| compound | case | method | remark | result |
|---|---|---|---|---|
| wurtzite ZnO with Li on 4.17% of the cation sites and Sc on 4.17% of the cation sites | stress-free, one quasi-random Zn44Li2Sc2O48 cell | DFT-r2SCAN | the same calculation in r2SCAN+rVV10 missed its lab check | in-plane optical dielectric constant (perpendicular to c) 4.16; electronic contribution-only relative permittivity ε∞,33, 3 ∥ c 4.23 |
| gas-phase reaction Mo((CH3)3CN)2Cl2 → Mo((CH3)3CN)(NH)Cl2 + CH3C(CH2)CH3 | - | ωB97M(2)//PBE0-D3(BJ) | not checked against measurements | ΔH_298K of reaction 113.7 kJ mol⁻¹ |
| shorted MIM capacitor with a wurtzite AlN(0001) dielectric and W(111) electrodes | 8 cation monolayers, single-domain state, abrupt contacts to body-centred cubic W strained onto the film | RPBE on r²SCAN+rVV10 geometries | the same calculation in r2SCAN+rVV10 missed its lab check; includes any change in the interface's bonding | ΔΦB for electrons (P away from electrode − P toward electrode) 0.19 eV |
| gaseous MoO2FCl⁺ | doublet, cation of: chlorofluorodioxomolybdenum | ωB97X-D3(BJ) | - | lowest Hirshfeld spin population among the oxygen atoms 0.28; highest O Hirshfeld spin population 0.87; Hirshfeld atomic spin population of fluorine -0.01; Hirshfeld atomic spin population of chlorine -0.01 |
| otherwise H-passivated Si(001)-(2×1) surface | band of the scissor of SiH2 bonded to Ge and Si (one mode per cell) at the reacting site after the step Si2H6(g) → Si2H5* + H* (at the two atoms of one dimer (bare Si and bare Ge)), simulation cell of 2.4 nm² | DFT-PBEsol | the product may have lower forms | wave number (harmonic) 868 cm-1 |
| first intermediate in the aqueous cleavage of the Si-O bond of Si(OH)F2-OSiH3 (a cluster model of SiO2) by HO2⁻ (keeping its O-O bond) | 3 further explicit waters, etchant at 1 mol/L, associative path; at this point: adduct | ωB97M-V/SMD//B3LYP-D4 | - | Si-O WBO (bond to leaving group) 0.64; IAO-derived charge of the silicon center 1.94 e; intrinsic atomic orbital (IAO) charge of the departing oxygen -1.01 e |
| B-site Nb substitutional in a freestanding hexagonal BN sheet | - | rev-vdW-DF2 | - | stable charge state at midgap Fermi level 0.00 e |
| a-SiO2 with an OH site density of 4.1 sites/nm² | tricarbonyl(trimethylenemethane)ruthenium adsorbed on a full inhibitor layer of trimethoxy(propyl)silane (bound by Si(nPr)(OMe)3 + H* → SiC5H13O2* + CH4O; 2.8 per nm²), less one molecule per cell,, 10 Pa gas pressure, 1.45 nm² cell | transition-state theory on HSE06-D3(BJ)//r²SCAN+rVV10 | not checked against measurements; one patch of a glass that a learned potential made; the slab has a lower form; with estimated vibrations | log10(equilibrium coverage) of the molecularly adsorbed species at 250 °C, as a fraction of sites and with reactions neglected -6.3 |
| bilayer of α-In2Se3-type Ga2Se3 (fourfold side down) in AbBcA CbBaC stacking | site letters run upward through the stack, cations lowercase and anions uppercase | rev-vdW-DF2 | not checked against measurements; rough, as the gap is nearly or fully closed; sensitive to the choice of valence shells | energy relative to AbBcA BaAcB stacking 0.55 meV per unit cell; interlayer separation measured between the facing planes of atoms 3.158 Å |
| adsorbed CF3COOH on a bare monoclinic WO3 (001) surface | non-dissociative adsorption, θ = 0.92 nm⁻² | RPBE-D3//r²SCAN+rVV10 | not checked against measurements | E_ads (negative for stable adsorption) -0.67 eV |
| zinc-blende ZnS | defect pair of sulfur-site oxygen and a sulfur-site vacancy, ground-state configuration along the migration path | DFT-r2SCAN | not checked against measurements | V_rel (q = +2, EF = VBM) 1.9 Å³; relaxation volume in charge state +2 with the Fermi level at the conduction band minimum 20.7 Å³ |
| bare Rh(111) slab | C atom (in C2H5; bonded to 3 H and C) of the adsorbed product of the step ZnEt2 → ZnEt* + Et*, surface concentration Γ = 1.01 nm⁻² | PBEsol ΔSCF on r²SCAN+rVV10 geometries | its lab check passed, but had no case like this; the product may have lower forms | C 1s BE (vs. EF, one-point calibration to experiment) 283.69 eV |
| aqueous oxidation of the Si-Si bond of Si(SiH3)(PH2)(OH)-SiH3 (a cluster model of silicon with phosphorus) by H2O2 | 3 extra explicit H2O, [etchant] = 1 M, multistep oxidation pathway | r²SCAN-D4/SMD//B3LYP-D4 | this method missed its lab check | Gibbs free energy barrier at 25 °C (largest rise from the reactants or any preceding minimum) 96.9 kJ mol⁻¹; log₁₀(k_TST/s⁻¹) per bond (25 °C, [etchant] = 1 M) -4.2 |
| amorphous InGaZnO4 with a low mass density of 5.53 g cm⁻³ | 24 Ga atoms, melt-quench model no. 1, without defects | HSE06 on r²SCAN geometries | such values missed their lab check; a learned potential made the glass | site-averaged absolute value of C_Q for ⁷¹Ga (all Ga sites) 16.1 MHz; site-averaged magnitude of the ⁷¹Ga NMR quadrupolar coupling C_Q (20 sites with 4 O in the first coordination shell) 15.8 MHz; site-averaged magnitude of the ⁷¹Ga NMR quadrupolar coupling C_Q (4 sites with 5 O in the first coordination shell) 17.6 MHz |
| sinoite (Si2N2O) | silicon-site aluminum, charge -1, atom: O with 1 Si at 1.58 Å and 1 Al at 1.72 Å, 1.7 Å from the defect | HSE06 ΔSCF on r²SCAN geometries | such values missed their lab check | O 1s core-level shift relative to the perfect crystal -1.80 eV |
| 4-atom zinc nucleus on the clean monoclinic HfO2(-111) surface | minimum-energy configuration found, non-reacted with the surface | r²SCAN+rVV10 | this method missed its lab check | energy per atom to break the cluster up completely into isolated adatoms on the surface 0.25 eV; reaction energy for cluster(N) → cluster(N−1) + isolated adatom, all adsorbed 0.26 eV; energy per metal atom referenced to the bulk phase of the metal 0.90 eV; average energy per atom needed to remove all atoms of the cluster from the surface to vacuum as free atoms 0.78 eV; ΔE of fission into supported clusters of size 2 and 2 0.73 eV |
| gaseous BCl | name: boron monochloride | r²SCAN-D4//ωB97X-D3(BJ) | - | IE_ad 9.55 eV |
| amorphous In-Ga-Zn oxide (In:Ga:Zn = 1:1:4) | O atom (bonded to 1 Ga and 3 Zn; 3.56 Å from the defect) at an O vacancy holding one H (charge +1; as H on metal; the missing O was bonded to 4 Zn; nearest metals Zn at 1.9 Å, Zn at 2.1 Å, Zn at 2.4 Å, Zn at 2.8 Å and Zn at 2.9 Å) | HSE06 on r²SCAN geometries | such values missed their lab check; a learned potential made the glass | ¹⁷O quadrupolar coupling constant C_Q 1.95 MHz |
| dissociative (e,2e) reaction of gas-phase CF3CH2CF3 leading to neutral CF3CHCF3 and the H⁺ ion | parent molecule: 1,1,1,3,3,3-hexafluoropropane | r²SCAN-D4//ωB97X-D3(BJ) | - | thermochemical threshold at 0 K 17.84 eV |
| gas-phase ligand exchange Ti(N(CH3)2)2Cl2 + AlH3 → TiH(N(CH3)2)Cl2 + AlH2(N(CH3)2) | - | PW6B95-D3(BJ)//ωB97X-D3(BJ) | not checked against measurements | 298 K reaction enthalpy 29.7 kJ mol⁻¹ |
| gas-phase reaction cyclo[C(CH2CH3)(SiCl3)CHCHCHCH] → EtCp + SiCl3 | - | ωB97M(2)//PBE0-D3(BJ) | not checked against measurements | ΔH_298K of reaction 312.2 kJ mol⁻¹ |
| single gas-phase pair of neutral Ru and Pb atoms | unrestricted formalism, lowest electronic state obtained | scalar-relativistic r²SCAN | - | spin-squared expectation value ⟨S²⟩ at 0.9 Å 0.00; spin-squared expectation value ⟨S²⟩ at 1 Å 2.01; spin-squared expectation value ⟨S²⟩ at 1.1 Å 2.01; spin-squared expectation value ⟨S²⟩ at 1.2 Å 2.01; spin-squared expectation value ⟨S²⟩ at 1.3 Å 0.00; spin-squared expectation value ⟨S²⟩ at 1.4 Å 0.00 |
| the gas-phase reaction ZnHCl → ZnH + Cl | - | PBE0-D3(BJ) | - | bond dissociation enthalpy, ΔH_298 446.9 kJ mol⁻¹; reaction entropy at 298 K and 1 bar 125 J/(mol K) |
| the gas-phase dissociative ionization e⁻ + MgBr2 → MgBr + Br⁺ + 2 e⁻ | - | ωB97M-V//ωB97X-D3(BJ) | not checked against measurements | thermochemical threshold at 0 K 15.80 eV |